compound	space group	system	theory	remark	result
o-N₄Zr₃	-	Sc replacing Zr (Sc_Zr), 4c site (0.23, 0.25, 0.85)	HSE06	-	charge-state transition level (0/−) referenced to the VBM 0.00 eV; charge-state transition level (0/−) under the CBM 1.98 eV
V0.733Ta0.267B	Cmcm	random alloy	r2SCAN	-	mixing enthalpy ΔH_mix 44.0 meV atom⁻¹; regular-solution coefficient of the mixing energy 0.450 eV per shared site; theoretical density 8.30 g/cc; relative volume deviation from Vegard's law 1.2 %
monoclinic O₂Zr	-	V_Zr-mediated Sn_Zr diffusion, -4 charge state	RPA+ on r²SCAN's orbitals	this method missed its lab check	migration energy barrier in the [0 0 1] direction 2.34 eV
O₁₃Sr₂Ti₆	C2/m, monoclinic	neutral O vacancy (V_O), Wyckoff 2a, (x, y, z) = (0, 0, 0), O-rich chemical potentials	r²SCAN+U	-	total magnetic moment change ΔM 0.0 μ_B
Ca₄GeP₄	P4₂/nmc, tetragonal	-	r²SCAN with HSE06 band edges	-	p-type pinning energy E_pin(p) − E_VBM -0.04 eV; EC − EF at the n-type dopability limit -0.53 eV
Zr4SiC3	P63/mmc	(0001) surface, ending in Si over Zr	r2SCAN	-	WF 5.03 eV
BaMg2P2	P-3m1	(10-11) surface, ending in Mg over P, from the bulk band edges	r²SCAN+rVV10	-	VBM depth below vacuum 3.77 eV
cubic ZnIn2S4	Fd-3m	Mg on In's site, in the growth that favours it most	r²SCAN with HSE06 band edges	further charges may be stable	defect formation energy of the +1 charge state for EF at the valence band edge 1.45 eV; defect formation energy of the 0 charge state for EF at the valence band edge 1.42 eV; defect formation energy of the -1 charge state for EF at the valence band edge 1.81 eV
orthorhombic GeN₂Zn	Pna2₁, orthorhombic	Ge vacancy (V_Ge)	r²SCAN with HSE06 band edges	further charges may be stable	charge-state transition level (+/0) referenced to the VBM 1.68 eV; charge-state transition level (+/0) under the CBM 1.57 eV; charge-state transition level (0/2−) referenced to the VBM 2.52 eV; charge-state transition level (0/2−) under the CBM 0.73 eV; charge-state transition level (2−/3−) referenced to the VBM 3.00 eV; charge-state transition level (2−/3−) under the CBM 0.25 eV
CaO₆W₂ (010) surface	Pmn2₁, orthorhombic	top layer 2 O, then Ca	r2SCAN	-	γ_surf 1.35 J m⁻²
Ta4FeP	P4/mcc	(110) surface, ending in Ta over FeP and, on the other side, ending in 2 Ta over Ta	r2SCAN	-	surface energy γ̄ (mean of top and bottom surfaces) 2.87 J m⁻²; directionally averaged mean tensile surface stress f -0.1 N/m
tilasite (AsCaFMgO₄)	-	Cl replacing O (Cl_O), site (0.18, 0.44, 0.92), multiplicity 8, Wyckoff letter f	DD-RSH-CAM	-	charge-state transition level (+/−) referenced to the VBM 5.94 eV; charge-state transition level (+/−) under the CBM 2.90 eV